{"formula": "InGa3Se3S", "sg": "P3m1", "case": "neutral Se vacancy (site 1 of 3), 32-atom cell", "xc": "PBE+D3", "remark": "doubtful", "calculated largest gap near EF [eV]": 0.436}
{"formula": "ordered Si₀.₅Ge₀.₂₅Sn₀.₂₅", "sg": "No. 156", "case": "Sb_Sn defect (site 2 of 2), substituted fraction x = 1/8", "xc": "GGA-PBEsol", "N(E) within ~0.4 eV of EF [states/eV per atom]": 0.139}
{"formula": "WS₂", "case": "W-site vanadium in a sheet, 14.3% V doping", "xc": "HSE", "remark": "doubtful", "net spin magnetic moment per cell [μB]": 1}
{"formula": "Ta₆CN₂", "sg": "No. 162", "xc": "r²SCAN", "N(E) within ~0.4 eV of EF [states/eV per atom]": 0.307}
{"formula": "Ag", "case": "Co_Ag defect, substituted fraction x = 1/27", "xc": "GGA-PBE", "DOS spin polarization near EF [%]": -23.89, "net spin magnetic moment per cell [μB]": 1.307, "highest spin magnetic moment among all atomic sites [μB]": 1.715}
{"formula": "ZrSiS(100) surface", "sg": "No. 129", "case": "8.8 Å thin film", "xc": "r²SCAN", "surface energy γ [J/m^2]": 1.76}
{"formula": "ordered W₀.₅Mo₀.₅Te₂", "sg": "No. 8", "case": "nanosheet, number of layers: 3", "xc": "rVV10", "remark": "doubtful", "CBM depth below vacuum [eV]": 3.93}
{"formula": "LaRhGe3", "sg": "I4mm", "xc": "r²SCAN", "volume per atom [Å³/atom]": 19.8}
{"formula": "Sn₂MgGe₃O₆", "sg": "No. 25", "xc": "r²SCAN+rVV10", "crystal density [g/cm³]": 5.204, "mean nearest-neighbour distance [angstrom]": 2.038, "a-axis length [angstrom]": 3.528, "b [angstrom]": 11.50, "c [angstrom]": 4.528, "mean Sn–neighbor distance (4 nearest neighbors) [angstrom]": 2.200}
{"formula": "ordered GeS₀.₅Se₀.₅", "sg": "No. 26", "xc": "vdW-DF", "remark": "doubtful: it includes the strain energy of another functional's geometry", "E_f [eV atom⁻¹]": -0.30}
{"formula": "TiZrHf₅N₇", "sg": "No. 160", "xc": "PET-OMat-S (machine-learned potential)", "E_f [eV atom⁻¹]": -1.79}
{"formula": "AlIn₂Sb₃", "sg": "No. 119", "case": "Ga_Al defect, substituted fraction x = 1/5", "xc": "r²SCAN", "substitution energy [eV]": 0.10}
{"formula": "Sn₃SiGe₈", "sg": "No. 157", "xc": "MACE-MPA-0 (machine-learned potential)", "E_f [eV atom⁻¹]": 0.05}
{"formula": "β-Ga₂Se₃(010) surface", "case": "5.8 Å thin film", "xc": "PBE+D3(BJ)", "surface energy γ [J/m^2]": 0.52}
{"formula": "GaAlIn₄Sc₄N₁₀", "sg": "No. 6", "xc": "PET-OMat-S (machine-learned potential)", "volume per atom [Å³/atom]": 11.7}
{"formula": "SnGeSSe", "sg": "No. 6", "case": "nanosheet, number of layers: 2", "xc": "rVV10", "remark": "doubtful", "VBM depth below vacuum [eV]": 4.38}
{"formula": "MoSi2-type Al₂Fe(100) surface", "sg": "No. 139", "case": "4.5 Å thin film", "xc": "GGA-PBE", "remark": "doubtful", "surface energy γ [J/m^2]": 2.52}
{"formula": "AuCsICl₂", "sg": "No. 69", "xc": "MACE-MPA-0 (machine-learned potential)", "volume per atom [Å³/atom]": 38.4}
{"formula": "CrB-type VB(001) surface", "case": "7.4 Å thin film", "xc": "GGA-PBEsol", "vacuum work function [eV]": 4.05}
{"formula": "Re₃W₄", "sg": "No. 107", "xc": "vdW-DF-cx", "remark": "doubtful: it includes the strain energy of another functional's geometry", "E_f [eV atom⁻¹]": 0.12}
{"formula": "AgLaOS(100) surface", "sg": "No. 129", "case": "16.4 Å thin film", "xc": "r²SCAN", "surface energy γ [J/m^2]": 0.97}
{"formula": "ordered Si₀.₂₅Ge₀.₇₅(112̄0) surface", "sg": "No. 156", "case": "film thickness: 8.0 Å, termination: H", "xc": "GGA-PBE", "calculated E_gap [eV]": 1.40}
{"formula": "Al₈TiTa(110) surface", "sg": "No. 10", "case": "7.6 Å thin film", "xc": "EAM (force field)", "surface energy γ [J/m^2]": 1.10}
{"formula": "ordered Ta₀.₅Nb₀.₅C(100) surface", "sg": "No. 12", "case": "17.8 Å thin film", "xc": "r²SCAN", "remark": "doubtful: it includes the strain energy of another functional's geometry", "surface energy γ [J/m^2]": 1.51}